{"compound": "SiCl2OC(CH3)(CHC(CH3)(O)) adsorbed on Si-terminated NiSi2(111)", "method": "optB88-vdW//rev-vdW-DF2", "remark": "the same calculation in rev-vdW-DF2 missed its lab check", "formation energy referenced to gas-phase CH4, H2O, SiH4, HCl and H2 [eV]": 0.82}
{"compound": "SiMe3(NHSiMe3) adsorbed on amorphous SiO2 with 4.1 Si-CH3 per nm²", "system": "coverage 0.69 per nm², intact", "method": "r2SCAN+rVV10", "remark": "one small patch, and a learned potential made the glass", "surface preparation energy (distortion to the adsorption geometry) [eV]": 0.05, "adsorbate deformation energy [eV]": 0.02, "interaction energy of the deformed adsorbate and surface [eV]": -0.68, "nonlocal dispersion component of E_ads [eV]": -0.46}
{"compound": "the first transition state in the aqueous cleavage of the Si-O bond of SiH(OSiH3)2-OSiH3 (a cluster model of hydrogen silsesquioxane) by water", "system": "3 further explicit waters, in pure water, associative path; at this point: Si-O forms", "method": "ωB97M-V/SMD//B3LYP-D4", "Si-O Wiberg bond order (bond to the leaving group)": 0.68, "central Si atomic charge (IAO) [e]": 1.63, "net atomic charge of the leaving O from IAO population analysis [e]": -1.00, "Wiberg bond index of the forming Si–O bond": 0.24}
{"compound": "Ga-substituted wurtzite Al0.67Sc0.33N (16.7% cation-site substitution)", "system": "stress-free, one quasi-random Al24Sc16Ga8N48 cell, uniform polarization reversal through the layered hexagonal structure", "method": "r2SCAN+rVV10", "remark": "this method missed its lab check; real films switch at far lower fields", "E_c,int from the path's maximum slope, forward direction [MV/cm]": 15.4, "backward-switching intrinsic E_c, from the steepest gradient of the energy–polarization path [MV/cm]": 15.4}
{"compound": "perovskite SrHfO3 with 4 Ba for Sr in 8 formula units", "system": "one quasi-random cell, stress-free, space group Pmm2, pseudocubic axes a ≤ b ≤ c", "method": "DFT (LDA)", "remark": "the same calculation in r2SCAN+rVV10 missed its lab check", "soft-mode frequency (E ∥ a) [cm-1]": 35, "soft TO mode frequency for E ∥ b [cm-1]": 69, "soft-mode frequency along the c axis [cm-1]": 212, "relative weight of the soft mode in the phonon part of the permittivity (E ∥ a)": 0.17, "soft-mode share of the b-axis lattice permittivity": 0.13, "Δε_soft/ε_ion along c": 0.42}
{"compound": "initially clean InP(110) after adsorption of 1.4 H atoms per nm²", "system": "reaction H(g) → H(surface), 1.47 nm² cell", "method": "r2SCAN+rVV10", "remark": "this method missed its lab check on metals", "integral reaction energy at this coverage, averaged from zero coverage [eV]": -2.48}
{"compound": "In_Si in CoSi(100) (Co/Si-terminated, site depth 0.6 Å)", "system": "In relaxes off the site", "method": "RPBE on rescaled rev-vdW-DF2 geometries", "remark": "the same calculation in rev-vdW-DF2 missed its lab check on pure metals", "segregation energy E_seg with respect to the same type of site at a depth of 4.4 Å (negative if this site is favoured) [eV]": -1.52}
{"compound": "bare (110) face of tungsten", "system": "Mo(CO)6 adsorbed on a full inhibitor layer of butylphosphonic acid (bound by BuPO3H2 → PC4H10O3* + ½ H2; 5.4 per nm²), 1.48 nm² cell, gas at 10 Pa", "method": "transition-state theory on r2SCAN+rVV10", "remark": "not checked against measurements; with estimated vibrations", "log10 θ_mol,eq (fractional, non-reactive) at 250 °C": -8.0}